Calculated properties

Task: estimate the TASK result for stannite-type CuMn2InSe4.
Answer: net magnetization 0.00 μB per atom

Q: What does HSE06 hybrid DFT give for RbMnSe2 (space group C2/c)?
A: The net magnetization is 0.00 μB per atom.

Q: What does HSE06 hybrid DFT give for CaFe2Si2 (space group I4/mmm) (-3% [001] uniaxial strain)?
A: The net magnetization is 1.10 μB per atom.

Q: What does DFT (PBEsol) give for Mn2NiPdAl4 (space group Pmmm) ((001) in-plane biaxial strain of +3%)?
A: The net magnetization is 0.53 μB per atom.

Q: What does MS0 give for SrFe2Se6 (space group P-31m) (external pressure of 1 GPa)?
A: The net magnetization is 0.42 μB per atom.

Task: estimate the MS0 result for WCrSi4C6 (space group P3m1) ((0001) in-plane biaxial strain of +0.8%).
Answer: net magnetization 0.17 μB per atom

Q: What does r2SCAN meta-GGA give for Ir3Fe3Ni (space group Cmcm) (remark: doubtful)?
A: The net magnetization is 0.00 μB per atom.

Q: What does HSE06 hybrid DFT give for MnTaSe3 (space group P21/m) (at 1 GPa)?
A: The net magnetization is 0.00 μB per atom.